First-principles data

We ran r²SCAN on ZnAl<sub>2</sub>O<sub>4</sub> spinel and found that its net magnetic moment μ is 0.00 μB/atom.

When Ba<sub>2</sub>ZnO<sub>3</sub> [C2/c] is calculated with HSE06, the net magnetic moment μ is 0.00 μB/atom.